Simulation summary

At the r²SCAN level, a Si dangling bond (backed by three N) with added F near the interface of Si3N4 on the polar faces of Al0.25Ga0.75N (1.0 Å into the amorphous Si3N4 from interface 2, the N face, (000-1), of Al0.25Ga0.75N against Si3N4) (remark: one site in one model; one charge is only metastable; the glass itself may hold the carrier; a lower structure may be missing; involves a charge at which the stack's own anions bond to each other; the carrier is trapped on other atoms nearby; the same calculation in HSE06 missed its lab check) shows a +2/+1 trap level above the Al$_{0.25}$Ga$_{0.75}$N valence band edge of -0.50 eV. At the r²SCAN level, an Al vacancy near the interface of SiO2 on the polar faces of Al0.25Ga0.75N (5.9 Å into the Al0.25Ga0.75N from interface 1, the metal face, (0001), of Al0.25Ga0.75N against SiO2, at a site bonded to 4 N) (remark: one site in one model; one charge is only metastable; the defect moves or rebonds away from this site; includes a wider rearrangement of the stack; not converged with the cell's size; an unsure charge correction; the same calculation in HSE06 missed its lab check) shows a +4/+3 trap level above the Al$_{0.25}$Ga$_{0.75}$N valence band edge of -0.30 eV. At the TASK level, an N vacancy with added 2 H near the interface of Al2O3 on Al0.25Ga0.75N(0001) (1.5 Å into the Al0.25Ga0.75N from interface 1, the Ga face, (0001), of Al0.25Ga0.75N against Al2O3) (remark: one site in one model; a metastable level in HSE06; the passivant doesn't stay bonded at the defect; the defect moves or rebonds away from this site; an unsure charge correction; its depth differs with its charge; the same calculation in HSE06 missed its lab check) shows a +5/+4 trap level above the Al$_{0.25}$Ga$_{0.75}$N valence band edge of 1.36 eV and a +4/+3 trap level above the Al$_{0.25}$Ga$_{0.75}$N valence band edge of 0.74 eV.